Simulation summary

When NbC (Fm-3m) (on the lattice of ZrC) is calculated with PBEsol (remark: without LO-TO splitting), the highest zone-center phonon is 386 cm-1. When unstrained NbC (Fm-3m) is measured, the zone-centre TO phonon is 17 THz, or 567 cm⁻¹ (zone-centre optical mode, TO and LO not distinguished).

We ran SevenNet-0 (machine-learned potential) on ordered PbS0.25Se0.25Te0.5 (C2/m) (remark: without LO-TO splitting) and found that its highest zone-center phonon is 156 cm-1.

We ran GW (G0W0@PBE) on zinc-blende AlAs (F-43m) (+2.4% uniaxial strain along [001], other dimensions held) and found that its theoretical band gap is 1.99 eV. When unstrained AlAs (cubic, F-43m) is measured, the band gap is 2.16 eV (indirect).

We ran PBE0@PBE on a 2D slab of BO2N (-0.5% uniaxial strain in its plane, at right angles to a shortest lattice vector) and found that its theoretical band gap is 3.17 eV.

When TiTaAl6 (Cmmm) is calculated with EAM (force field), the volume is 16.8 Å³/atom.

We ran HSE03 on a 2D slab of LaScGeI2 (on the lattice of LaYGeI2) (remark: doubtful) and found that its ionization potential is 4.92 eV.

We ran LAK on MgZn5S3Se3 (Pm) (remark: doubtful: it includes the strain energy of another functional's geometry) and found that its formation energy is -1.07 eV/atom.

We ran PBEsol on VMoC2 (R-3m) and found that its volume is 9.5 Å³/atom.

We ran r²SCAN+rVV10 on rock-salt PbTe (Fm-3m) and found that its shear modulus (Hill average) is 26.63 GPa, its Young's modulus (Hill average) is 66.68 GPa, its elastic constant C11 is 123.6 GPa, its elastic constant C12 is 5.48 GPa and its elastic constant C44 is 14.59 GPa. As measured, it has a shear modulus of 22.6 GPa, a Young's modulus of 56 GPa (cubic, polycrystal, 293 K), a C11 of 107.95 GPa (single crystal, 303.2 K), a C12 of 7.7 GPa (altaite, 298 K) and a C44 of 13.4 GPa (300 K).

We ran LDA on L11 CuPt (R-3m) and found that its density of states within about 0.2 eV of the Fermi level is 0.439 states/eV per atom and its mean Fermi velocity is 7.207 10⁵ m/s.

We ran rigid-ion Morse (force field) on BaSc2ZrO6 (I-42m) and found that its volume is 13.0 Å³/atom.

We ran MACE-MPA-0 (machine-learned potential) on 2H-AlP and found that its volume is 20.8 Å³/atom.

We ran r2SCAN on HfTiNb2C2N2 (P3m1) and found that its volume is 10.9 Å³/atom.

We ran PBE on Cs2SnI6 (Fm-3m) (+2% uniaxial strain along [001]) (remark: without LO-TO splitting) and found that its highest zone-center phonon is 152 cm-1.

When CrN (I4/mmm) (+0.75% shear strain between [110] and [001]) is calculated with PBE, the magnetic moment is 0.00 μB/atom.

We ran r2SCAN on a 2D slab of HfSnS4 (on the lattice of TiSnS4) and found that its ionization potential is 6.68 eV.